polar o-ZrO2 with 6.25% of the cations replaced by Ga and 1.56% of the O sites left vacant as compensation, biaxially strained (+1%) (111) film, single Zr30Ga2O63 SQS, coherent polarization reversal by exchange of the polar and nonpolar spacer layers / LDA (remark: not checked against measurements) / polarization reversal barrier: 31.9 meV per formula unit / energy of the switched state relative to the initial state, with the dopant sites unchanged: 27.1 meV per formula unit / spontaneous polarization Ps (half the switched charge along c): 44.5 μC cm⁻²
interstitial H near the interface of orthorhombic HfO2(100) on amorphous SiO2, 0.7 Å into the amorphous SiO2 from interface 1, bonded to 1 O at charge +1, bonded to 1 Si at charge -1 / HSE06 (remark: one site in one model; one charge is only metastable; this method missed its lab check; includes rebonding) / ΔQ (+1/0): 7.7 amu^½ Å
cuprite Cu2O, nearest-neighbor Na_Cu–Zn_Cu pair, charge -1, atom: O with 3 Cu at 1.84 to 1.91 Å, 1 Zn at 2.05 Å and 1 Na at 2.48 Å, 2.1 Å from the defect / r²SCAN / ground-state q_Bader(O): -1.16 e / change in O Bader charge relative to the perfect crystal: -0.06 e
loss of one H atom from adsorbed CH3CH(CH3)NCHCHNC(CH3)CH3 to the Ni(111) surface, leaving CH3CH(CH3)NCHCNC(CH3)CH3* and H* / rev-vdW-DF2 (remark: this method missed its lab check) / intrinsic activation energy of the surface step, from the adsorbed reactant: 0.41 eV